When MnGaLi2Se4 (P2/m) is calculated with PET-OMat-S (machine-learned potential), the volume is 19.3 Å³/atom. When rocksalt CaO (Fm-3m) (-1.2% biaxial strain in the (110) plane) is calculated with r²SCAN (remark: doubtful), the mean electron effective mass is 0.56 m_e. As measured, unstrained CaO (phase not stated) has an electron mass of 0.5 m_e (700 K, Hall mobility). When ordered PtSe0.5S0.5 (P4/mmm) is calculated with HSE06, the density of states within about 0.2 eV of the Fermi level is 0.356 states/eV per atom and the mean Fermi velocity is 14.66 10⁵ m/s. We ran r²SCAN on Ag3Rb2CsAs2 (R-3m) (-4.5% biaxial strain in the (0001) plane) and found that its hole mass (harmonic mean over directions) is 0.477 m_e, its energy relative to the unstrained cell is 16.62 meV/atom and its mean in-plane stress, positive in tension is -2.068 GPa. We ran r2SCAN+D3(BJ) on C18H16O4S2 (P21/c) (remark: doubtful) and found that its mean electron effective mass is 8.13 m_e. When Ni7Ta (C2/m) (spins alternating (010) planes) is calculated with GGA-PBEsol, the calculated band gap is 0.00 eV. When TlErS2 (R-3m) is calculated with HSE06, the net magnetic moment is 0.75 μB/atom. When InCd4Ba2Si3 (P-4m2) is calculated with r²SCAN, the formation energy is -0.29 eV/atom. We ran PBEsol+DMFT on Ni5PdPtCo (P4/mmm) (-1% uniaxial strain along [110]) and found that its largest lasting moment of a d shell in the paramagnet is 1.551 μB and its largest instantaneous moment of a d shell is 1.852 μB. When AgPd7Al8 (Cm) is calculated with SG4, the volume is 15.2 Å³/atom. When ScTiZr6 (P-6m2) is calculated with SCAN (remark: doubtful: it includes the strain energy of another functional's geometry), the formation energy is 0.00 eV/atom. We ran r²SCAN on CuPd2Pt3 (P-3m1) (at 6 GPa) and found that its lattice constant a is 2.722 Å, its lattice constant c is 13.35 Å, its density is 16.70 g/cm³, its mean distance to the nearest neighbour is 2.665 Å, its shortest distance from Pd to its first shell of neighbours is 2.722 Å and its longest distance from Pd to its first shell of neighbours is 2.792 Å.